Crystal, Space group, Case, Theory, Remark, Result
ScBCO, -, sheet, hybrid DFT (HSE06), doubtful, electron affinity 3.7 eV
Ge2Si, Imm2, under 4 GPa, DFT (PBEsol), -, volume 21 Å³/atom
TiSi3C4, P-4m2, -, MACE-MPA-0 (machine-learned potential), -, elastic constant C44 119.2 GPa; Poisson's ratio (Hill average) 0.286; longitudinal speed of sound in a polycrystal 9.514 km/s; transverse speed of sound in a polycrystal 5.209 km/s; elastic Debye temperature 772.4 K
Sr2RuFeO6, P4/mmm, -, HSEsol, -, calculated band gap 0.0 eV
ZrNbNO3, P21, -, hybrid DFT (HSE06), -, calculated smallest direct gap 3.887 eV
MnPtNi6, P4/mmm, at 5 GPa, DFT-LDA, -, magnetic moment 0.8 μB/atom
Pb2ZrTiO6, P4mm, -, DFT (PBEsol), -, lattice constant a 5.634 Å; lattice constant c 4.264 Å; density 7.968 g/cm³; mean distance to the nearest neighbour 2.038 Å
Sn3Se2Te, I4/mmm, "+2% biaxial strain in the (100) plane, other dimensions held", DFT (PBEsol), -, "energy relative to the unstrained cell 7.924 meV/atom; mean in-plane stress, positive in tension 2.149 GPa"